Calculated properties

crystal, space group, case, method, remark, surface energy [J/m2]
Be2BPN4(110) surface, "Pc, No. 7", -, DFT-r2SCAN, -, 1.6
V3Cr3C(111) surface, "Fd-3m, No. 227", non-spin-polarized, DFT-r2SCAN, -, 3.0
TlGdW2O8(112) surface, "I-4, No. 82", -, DFT-r2SCAN, -, 0.3
Rb2VSe3(001) surface, "Fmmm, No. 69", -, r2SCAN+rVV10, perhaps lowered by a distortion, 0.2
Zr7AgGa2(001) surface, "P4/mmm, No. 123", -, DFT-PBEsol, -, 1.5
ThNi2Si2(102) surface, "I4/mmm, No. 139", non-spin-polarized, DFT-r2SCAN, -, 1.7
sillenite-type Bi12GeO20(211) surface, -, -, r2SCAN+rVV10, -, 0.8
Zr2S(101) surface, "Pnma, No. 62", -, r2SCAN+rVV10, -, 1.7
ZnTiN2, Pm, (011) surface, r2SCAN+rVV10, may be polar, 2.0
KZr2O2N(0001) surface, "R-3m, No. 166", -, DFT-r2SCAN, -, 0.4
HgZn2Be3Te6(010) surface, "Pmc21, No. 26", -, DFT-r2SCAN, -, 0.2
SrCaAlTaO6(210) surface, "F-43m, No. 216", -, DFT-r2SCAN, -, 1.6
SrCaHf2O6(001) surface, "P42/nmc, No. 137", -, r2SCAN+rVV10, -, 1.6
LiMnPd14S16(110) surface, "C2, No. 5", -, DFT-r2SCAN, may be polar, 0.8
Mg2Ti18Al4C15(001) surface, "C2/m, No. 12", -, DFT-r2SCAN, -, 1.0
Si2BP(213) surface, "I-42d, No. 122", -, DFT-r2SCAN, may be polar, 1.9